First-principles data

Hf1 Ni1 Pd6 (P4/mmm); r²SCAN; formation energy -0.44 eV atom⁻¹
La3 Mg1 O1 (Pm-3m); r²SCAN+rVV10; unscreened free-carrier plasma energy ħω_p 4.47 eV; first (lowest) plasmon energy 5.61 eV; Q_LSP (−ε′/ε″) at 633 nm 0.60; solar absorptance αs (opaque) 37 %; light transmittance τv of a 10 nm layer 28 %; mean ε2 over 800–2500 nm (interband only, no Drude term) 25